Computed values

We ran r2SCAN on La4PTe2O (P2/m) and found that its E_f is -2.05 eV/atom.

When PdNiPtSi₂ (Pmc2₁) (+1.2% biaxial strain in the (100) plane) is calculated with r2SCAN, the a is 2.850 Å, the b-axis length is 6.915 Å, the lattice constant c is 6.767 Å, the calculated density is 10.37 g cm⁻³, the average distance from each atom to its closest neighbor is 2.403 Å and the minimum distance from Si to its nearest neighbors is 2.380 Å.